We ran r2SCAN meta-GGA on ordered Ga0.5Al0.5Sb (C2/m) (biaxially strained by -2% in the (001) plane) and found that its maximum distance from Sb to its first-shell neighbors is 3.375 Å and its out-of-plane strain ε⊥ for the (001) orientation is 2.249 %.
We ran MS2 on MnBr2 (C2/m) (biaxially strained by -0.8% in the (001) plane) (remark: doubtful) and found that its hole conductivity effective mass (directional harmonic mean) is 1.398 m0.